Simulation summary

We ran r2SCAN on an added carbon atom in amorphous Ru72B28 (in one cell, at the highest saddle of the easiest endless path, with nearby atoms Ru 1.87, Ru 1.91, Ru 1.96, Ru 2.22 Å away) (remark: a learned potential made the glass) and found that its C imaginary frequency, lowest of 3 modes, frozen-host approximation is 85 cm-1, its frozen-host C vibrational frequency ν_2 (second of three in ascending order) is 498 cm-1 and its highest of the three normal-mode frequencies of carbon in a rigid host is 848 cm-1.